With PBEsol+DMFT, we obtain for the point defect Lu_Sc in RuScK₂O₆ (No. 225) (on 1 of 4 sublattice sites) a maximum PM-phase persistent d-shell moment of 0.398 Bohr magnetons and an instantaneous d-shell moment (maximum over sites) of 1.740 Bohr magnetons.

With HSE06, we obtain for a neutral Se vacancy (site 2 of 5) in W3MoSe5Te3 (P1) (24-atom cell, from the pure elements) (remark: doubtful: it includes the strain energy of another functional's geometry) a formation energy E_f of 3.4 eV.

With PBEsol, we obtain for F substituting for S (next to 2 Hf and 1 Sb) in a sheet of HfSbS4 (1 in 24) a substitution energy E_sub of -3.0 eV.

Calculations on the point defect P_Mg in Cu₂MgO₃ (No. 59) (with 25% phosphorus) with PBEsol yield a N(E) within ~0.4 eV of EF of 0.489 states/eV per atom.